Simulation summary

Cu$_2$NiTaO$_6$ [P1, no. 1] by r2SCAN+U -> opposite-spin valence band edge below the VBM 0.09 eV, opposite-spin CBM relative to the overall CBM 0.84 eV
BaMgNiF6 [P-31c] by r2SCAN+U -> opposite-spin valence band edge below the VBM 0.12 eV, opposite-spin CBM relative to the overall CBM 0.49 eV
EuHfO3Cl [C2/m] by r²SCAN -> opposite-spin valence band edge below the VBM 0.53 eV, opposite-spin CBM relative to the overall CBM 3.89 eV
MnPaCl$_6$ [P$\bar{3}$1m, no. 162] by r2SCAN+U+rVV10 -> opposite-spin valence band edge below the VBM 2.18 eV, opposite-spin CBM relative to the overall CBM 0.63 eV
KCo$_4$(PO$_4$)$_3$ [Pnnm, no. 58] by r2SCAN+U -> opposite-spin valence band edge below the VBM 0.28 eV, opposite-spin CBM relative to the overall CBM 0.50 eV
C$_{20}$H$_{22}$CuN$_4$O$_8$ [P$\bar{1}$, no. 2] by r2SCAN+rVV10 -> opposite-spin valence band edge below the VBM 0.00 eV, opposite-spin CBM relative to the overall CBM 1.04 eV
Cs$_4$ScNp$_3$S$_8$ [R$\bar{3}$m, no. 166] by r2SCAN+rVV10 -> opposite-spin valence band edge below the VBM 2.17 eV, opposite-spin CBM relative to the overall CBM 0.28 eV
Sc$_3$TiO$_6$ [P$\bar{1}$, no. 2] by r2SCAN+U -> opposite-spin valence band edge below the VBM 3.27 eV, opposite-spin CBM relative to the overall CBM 0.18 eV
Cs$_2$Ce$_2$PaSe$_6$ [C2/m, no. 12] by r2SCAN+rVV10 -> opposite-spin valence band edge below the VBM 0.21 eV, opposite-spin CBM relative to the overall CBM 0.15 eV
NiFeCrO$_4$ [P2$_1$, no. 4] by r2SCAN+U -> opposite-spin valence band edge below the VBM 0.11 eV, opposite-spin CBM relative to the overall CBM 0.54 eV
Ni(H$_2$PO$_2$)$_2$·6H$_2$O [C2/c, no. 15] by r2SCAN+rVV10 -> opposite-spin valence band edge below the VBM 0.28 eV, opposite-spin CBM relative to the overall CBM 1.30 eV
CaU$_3$Ti$_8$O$_{24}$ [P$\bar{1}$, no. 2] by r2SCAN+U -> opposite-spin valence band edge below the VBM 1.89 eV, opposite-spin CBM relative to the overall CBM 0.37 eV
AgMo$_3$O$_6$(PO$_4$)$_2$ [P2$_1$/m, no. 11] by r2SCAN+U -> opposite-spin valence band edge below the VBM 0.51 eV, opposite-spin CBM relative to the overall CBM 0.13 eV
Na$_2$Cr$_2$SbS$_6$ [C2/m, no. 12] by r²SCAN -> opposite-spin valence band edge below the VBM 1.08 eV, opposite-spin CBM relative to the overall CBM 1.27 eV
K$_3$Np$_2$PuSe$_6$ [C2/m, no. 12] by r2SCAN+rVV10 -> opposite-spin valence band edge below the VBM 1.59 eV, opposite-spin CBM relative to the overall CBM 0.85 eV
CsPuVI$_6$ [P312, no. 149] by r2SCAN+U -> opposite-spin valence band edge below the VBM 0.82 eV, opposite-spin CBM relative to the overall CBM 1.75 eV